β-Si3N4(10-10) with NH2 and NH coverages of 4.5 and 4.5 nm⁻², etch step (*N)3SiF + HF(g) + NH3(g) → (*N)2SiF2 + *NH + NH3(g) (HF breaking the Si-N back bond, with NH3 as the proton's relay), 1.32 nm² supercell by transition-state theory on r²SCAN+rVV10 (remark: this method missed its lab check on barriers) → base-10 logarithm of the first-order rate constant in s⁻¹ for reaction of the adsorbed reactant at 25 °C -8.4, base-10 logarithm of the first-order rate constant in s⁻¹ for reaction of the adsorbed reactant at 250 °C 0.3, base-10 logarithm of the first-order rate constant in s⁻¹ for reaction of the adsorbed reactant at 600 °C 5.0
reaction 5 Ta(N(CH3)2)5(g) + 6 NH3(g) → Ta5N6(s) + 25 HCN(g) + 43/2 H2(g) + 25 CH4(g) by RPBE//rev-vdW-DF2 (remark: this method missed its lab check, putting depositions too far uphill) → electronic energy of reaction 17.45 eV, ΔG at 200 °C with each gas at 1 bar -31.83 eV, ΔG at 300 °C with each gas at 1 bar -40.37 eV, ΔG at 400 °C with each gas at 1 bar -48.91 eV
CH3C on Rh(100), 1.16 nm² surface supercell by rev-vdW-DF2 → eΦ at an adsorbate coverage of 6.9 per nm² 3.91 eV, average Bader charge per adsorbate at a coverage of 6.9 nm⁻² -0.38 e, eΦ at an adsorbate coverage of 7.7 per nm² 3.81 eV, average Bader charge per adsorbate at a coverage of 7.7 nm⁻² -0.36 e, eΦ at an adsorbate coverage of 8.6 per nm² 3.69 eV, average Bader charge per adsorbate at a coverage of 8.6 nm⁻² -0.35 e
In-Ga-Zn oxide (amorphous, 1:2:1 metal atomic ratio), Ga atom (bonded to 4 O; 3.17 Å from the defect) at an O vacancy holding one H (charge -1; as H on metal; the missing O was bonded to 1 In, 1 Ga and 1 Zn; nearest metals Ga at 1.8 Å, Zn at 2.1 Å, In at 2.6 Å, Zn at 3.0 Å and Ga at 3.2 Å) by r2SCAN (remark: such values missed their lab check; a learned potential made the glass; it may ionize in a larger cell; metals trap two of the electrons, and in HSE06 such forms are almost never as stable as charge +1) → gallium-71 quadrupolar coupling C_Q -12.6 MHz, electric field gradient asymmetry parameter 0.40